Calculated properties

* β-Ga2O3 [C2/m], vanadium (V, which isn't a vacancy) on Ga's site, on the Ga site with 4 O neighbours at a mean 1.84 Å, net spin 0 μB at charge +2 and 1 μB at charge +1, in a metastable form at charge +1: DD-r²SCAN (remark: such barriers missed their lab check, and real ones can be far lower) classical barrier for electron capture at charge state +2 (configuration-coordinate diagram) 0.58 eV, Marcus-theory energy barrier to electron capture, initial charge +2 0.58 eV
* HfZrO4 [Pc], vacancy of O next to a vacancy of O, on the O site with 2 Hf + 1 Zr neighbours at a mean 2.11 Å and the O site with 2 Hf + 2 Zr neighbours at a mean 2.19 Å, net spin 1 μB at charge +3 and 0 μB at charge +2, in a metastable form at charge +3: r²SCAN (remark: one charge is never the lowest (negative U); the pair isn't bound at some charges; such barriers missed their lab check, and real ones can be far lower) classical barrier for electron capture at charge state +3 (configuration-coordinate diagram) 0.21 eV, Marcus-theory energy barrier to electron capture, initial charge +3 0.16 eV
* alpha-Al2O3 [R-3c], As on O's site, net spin 0 μB at charge +3 and 1 μB at charge +2, in a metastable form at charge +2: r²SCAN (remark: it has rearranged away from the named sites; one charge is never the lowest (negative U); from an extrapolated curve; such barriers missed their lab check, and real ones can be far lower) classical barrier for electron capture at charge state +3 (configuration-coordinate diagram) 0.55 eV
* rock-salt MgO, substitutional Ag impurity at the Mg site (Ag_Mg), spin magnetic moments of 1 and 0 μB in charge states 0 and -1, respectively: HISS (remark: such barriers missed their lab check, and real ones can be far lower) classical barrier for electron capture at charge state 0 (configuration-coordinate diagram) 1.56 eV, Marcus-theory energy barrier to electron capture, initial charge 0 1.82 eV, nonradiative hole capture barrier in the Marcus approximation, charge state -1 before capture 0.56 eV
* m-HfO2, H–O defect pair (H_i–O_i), μ_tot(q = +1) = 0 μB, μ_tot(q = 0) = 1 μB, q = 0 in a metastable atomic configuration: HISS (remark: a lower electronic state was found; one charge is never the lowest (negative U); from an extrapolated curve; such barriers missed their lab check, and real ones can be far lower) classical barrier for electron capture at charge state +1 (configuration-coordinate diagram) 0.06 eV, Marcus-theory energy barrier to electron capture, initial charge +1 0.01 eV
* bixbyite In2O3, substitutional Pd impurity at the In site (Pd_In), In site surrounded by 6 O atoms averaging 2.18 Å away, m_tot(q = +1) = 0 μB, m_tot(q = 0) = 1 μB: HSE06 (remark: the host also self-traps holes; such barriers missed their lab check, and real ones can be far lower) classical barrier to hole trapping by the defect in charge state 0, from configuration-coordinate curves 0.27 eV
* InGaZnO4 [P2/m], Zn on Ga's site next to a vacancy of Ga, with its cations ordered, net spin 3 μB at charge +1 and 2 μB at charge 0, in a metastable form at charge +1: HSE06 (remark: the same atoms are lower as another defect; the carrier changes its orbital on the way; from an extrapolated curve; such barriers missed their lab check, and real ones can be far lower) classical barrier for electron capture at charge state +1 (configuration-coordinate diagram) 0.52 eV, classical barrier to hole trapping by the defect in charge state 0, from configuration-coordinate curves 0.02 eV
* 4H-CSi [P63mc], substitutional Fe impurity at the Si site (Fe_Si), h configuration on the Si sublattice, M(q = -1) = 5 μ_B, M(q = -2) = 4 μ_B: DD-r²SCAN (remark: such barriers missed their lab check, and real ones can be far lower) classical barrier for electron capture at charge state -1 (configuration-coordinate diagram) 0.01 eV, Marcus-theory energy barrier to electron capture, initial charge -1 0.01 eV
* wurtzite OZn, substitutional Ru impurity at the Zn site (Ru_Zn), μ_tot(q = +2) = 4 μB, μ_tot(q = +1) = 5 μB, q = +2 in a metastable atomic configuration: r²SCAN (remark: one vibration describes it poorly; from an extrapolated curve; such barriers missed their lab check, and real ones can be far lower) classical barrier for electron capture at charge state +2 (configuration-coordinate diagram) 0.24 eV, Marcus-theory energy barrier to electron capture, initial charge +2 0.06 eV, nonradiative hole capture barrier in the Marcus approximation, charge state +1 before capture 0.21 eV
* β-N4Si3, C–vacancy defect pair (C_Si–Vac_N), N site with 3 Si ligands, mean bond length 1.74 Å, net spin moment 1 μB when the charge is 0 and 0 μB when it is -1, metastable geometry at charge 0: HISS (remark: from an extrapolated curve; such barriers missed their lab check, and real ones can be far lower) classical barrier to hole trapping by the defect in charge state -1, from configuration-coordinate curves 2.25 eV
* wurtzite GaN [P63mc], vacancy of Ga next to interstitial F, net spin 2 μB at charge 0 and 1 μB at charge -1: HISS (remark: the same atoms are lower as another defect; the spin is unsure; from an extrapolated curve; such barriers missed their lab check, and real ones can be far lower) classical barrier for electron capture at charge state 0 (configuration-coordinate diagram) 0.53 eV, classical barrier to hole trapping by the defect in charge state -1, from configuration-coordinate curves 0.66 eV
* low quartz (O2Si), As–Zr defect pair (As_Si–Zr_Si), spin magnetic moments of 1 and 0 μB in charge states 0 and -1, respectively: DD-r²SCAN (remark: one charge is never the lowest (negative U); such barriers missed their lab check, and real ones can be far lower) classical barrier for electron capture at charge state 0 (configuration-coordinate diagram) 1.07 eV, Marcus-theory energy barrier to electron capture, initial charge 0 0.97 eV, nonradiative hole capture barrier in the Marcus approximation, charge state -1 before capture 1.21 eV